Computed values

At the DFT-r2SCAN level, the (11-20) surface of SnGe3 [R3m] (8.3 Å film, hydrogen-capped) shows a distance between the film's outermost nuclei other than H of 6.436 Å and a shortest distance between two atoms other than H of 2.443 Å.
According to DFT-PBE, a GeSi₅(010) slab [Imm2] (11.7 Å film, hydrogen-capped) has a distance between the film's outermost nuclei other than H of 9.767 Å and a shortest distance between two atoms other than H of 2.362 Å.
At the DFT-r2SCAN level, a wurtzite GeSi(10-10) slab (13.6 Å film, hydrogen-capped) shows a distance between the film's outermost nuclei other than H of 11.19 Å and a shortest distance between two atoms other than H of 2.386 Å.
According to DFT-PBEsol, a 3C-silicon carbide(110) slab [F-43m] (6.2 Å film, hydrogen-capped) has a distance between the film's outermost nuclei other than H of 4.607 Å and a shortest distance between two atoms other than H of 1.871 Å.
At the DFT-PBEsol level, a hexagonal diamond silicon(0001) slab (9.5 Å film, hydrogen-capped) shows a distance between the film's outermost nuclei other than H of 7.055 Å and a shortest distance between two atoms other than H of 2.337 Å.
According to DFT-PBE, a hexagonal-diamond germanium(0001) slab [P6₃/mmc] (10.1 Å film, hydrogen-capped) has a distance between the film's outermost nuclei other than H of 7.428 Å and a shortest distance between two atoms other than H of 2.476 Å.
According to DFT-PBEsol, a Ge₂SiSn(11-20) slab [R3m] (4.1 Å film, hydrogen-capped) has a distance between the film's outermost nuclei other than H of 2.134 Å and a shortest distance between two atoms other than H of 2.382 Å.
At the DFT-PBE level, the (10-11) facet of lonsdaleite (carbon) (6.8 Å film, hydrogen-capped) shows a distance between the film's outermost nuclei other than H of 6.688 Å and a shortest distance between two atoms other than H of 1.529 Å.
At the DFT-PBEsol level, a GeSi₃(11-20) slab [R3m] (9.7 Å film, hydrogen-capped) shows a distance between the film's outermost nuclei other than H of 7.811 Å and a shortest distance between two atoms other than H of 2.342 Å.
At the DFT-PBEsol level, a hexagonal diamond tin(10-11) slab [P6₃/mmc] (8.8 Å film, hydrogen-capped) shows a distance between the film's outermost nuclei other than H of 8.560 Å and a shortest distance between two atoms other than H of 2.801 Å.
According to DFT-PBEsol, a Ge₃Si(110) slab [C2/m] (11.4 Å film, hydrogen-capped) has a distance between the film's outermost nuclei other than H of 11.35 Å and a shortest distance between two atoms other than H of 2.350 Å.
According to DFT-PBEsol, a SiSn(0001) slab [P6₃/mmc] (13.8 Å film, hydrogen-capped) has a distance between the film's outermost nuclei other than H of 10.91 Å and a shortest distance between two atoms other than H of 2.342 Å.
At the DFT-PBE level, the (001) surface of GeSi2 [C2/c] (12.9 Å film, hydrogen-capped) shows a distance between the film's outermost nuclei other than H of 10.46 Å and a shortest distance between two atoms other than H of 2.352 Å.
According to DFT-PBEsol, a Ge₂Si₃Sn(11-20) slab [P3m1] (4.0 Å film, hydrogen-capped) has a distance between the film's outermost nuclei other than H of 2.195 Å and a shortest distance between two atoms other than H of 2.348 Å.